First-principles data

1. LuGaO3 (P63/mmc), +0.5% (0001) biaxial strain: DFT (PBE) theoretical minimum direct band gap 2.370 eV
2. Ga6SbAs5 (P3m1): PBE0 (remark: doubtful: the step to a band edge, which was taken from another method's bands, may not hold here) theoretical minimum direct band gap 0.962 eV
3. SnWO5 (Pm): GW (G0W0 from PBE) theoretical minimum direct band gap 2.478 eV
4. GeSi3O8 (C2), +1.6% (001) biaxial strain: HSE06@PBE theoretical minimum direct band gap 6.690 eV